crystal & symmetry & functional & result \\
\hline
Rb3MoF6 & No. 14 & r2SCAN+U & Mo local moment 1.76 μB \\
Ti4ZnBi2 & No. 140 & DFT (r2SCAN) & number of electrons in occupied 6p states per Bi atom 3.8; centre of gravity of the occupied Bi 6p states with respect to the Fermi energy -3.16 eV \\
ZrPdAuAl & No. 186 & DFT (r2SCAN) & ρλ along the worst axis 21.5 ×10⁻¹⁶ Ω m² \\
MnInZrF7 & No. 63 & r2SCAN+U & spacing between the uppermost valence band and the next one of like spin 0.00 eV \\
Cs2TbDyS4 & No. 164 & r2SCAN+rVV10 & electron effective mass 0.49 mₑ \\
La2Pt4AgP3 & No. 115 & DFT (r2SCAN) & average QTAIM atomic volume of La 20.1 Å3; average QTAIM atomic volume of Pt 20.4 Å3; average QTAIM atomic volume of Ag 16.9 Å3; average QTAIM atomic volume of P 16.1 Å3 \\
Ti3Rh3Ge2Si & No. 189 & DFT (r2SCAN) & imaginary dielectric function ε2 (interband only) at 3 eV 19; imaginary dielectric function ε2 (interband only) at 5 eV 9.5 \\
RuPd2Pt & No. 99 & DFT (r2SCAN) & CIELAB lightness L* 90; colour parameter a* 1; b* coordinate in CIELAB colour space 2; C* 2 \\